compound	symmetry	system	theory	wavenumber of the lowest-lying optical phonon at the Brillouin zone centre (negative if imaginary) [cm^-1]
ordered Hf0.25Zr0.75S2	P-4m2, tetragonal	-	DFT-PBE	-69.73
A15 trimolybdenum silicide	Pm-3n, cubic	-	DFT-r2SCAN	147.4
Sn2Cu3Co3	R-3m, rhombohedral	-	SevenNet-l3i5 (machine-learned potential)	25.96
scandium(III) phosphate	I-4, tetragonal	-	DFT-PBE	13.42
rock-salt CsF	Fm-3m	+3% biaxial strain in the (001) plane	MACE-MPA-0 (machine-learned potential)	69.58
B2S3	R-3c	-	rev-vdW-DF2	46.50
ordered MgCl1.5Br0.5	P3m1, trigonal	-	DFT (LDA)	30.96
rhombohedral dibismuth triselenide	R-3m, rhombohedral	under biaxial strain of +3% in the (0001) plane, other dimensions fixed	PET-OMat-S+D3(BJ) (machine-learned potential)	37.96